{"compound": "α-quartz SiO2", "space_group": "P3221", "system": "Ga on Si's site next to Zr on Si's site, charge 0, spin 1/2, about C1 symmetry, nucleus: O with 1 Ga at 1.93 Å and 1 Zr at 2.05 Å, with the most spin", "method": "PBEsol on HSE06 geometries", "remark": "HSE06, which gave the structure, may spread the hole too far", "a_iso(¹⁷O) [MHz]": -20.9, "¹⁷O dipolar hyperfine coupling T (A∥ = a_iso + 2T) [MHz]": -87.9, "¹⁷O nuclear quadrupole coupling e²Qq/h [MHz]": -9.63, "Voronoi spin population of the atom [electrons]": 0.608}